Computed values

CuPb₂Tl₂O₆ (space group I4/mmm, no. 139) (in the Tl₂Ba₂CuO₆ lattice) was studied in PBEsol, where its calculated band gap equals 0.00 eV.
rutile GeO2 (space group P42/mnm) was studied in GLLB-SC, where its calculated band gap equals 3.81 eV. In the lab, GeO2 (P42/mnm) shows a band gap of 4.6 eV (rutile).
Within revPBE, ZnCdS₂ (space group P3m1, no. 156) ((10-10) biaxial strain, ε = +2.4%) is found to have a calculated band gap of 1.14 eV.
ZrHfO₄ (space group P-4m2, no. 115) ((001) biaxial strain, ε = +2.4%) was studied in LDA, where its calculated band gap equals 3.70 eV.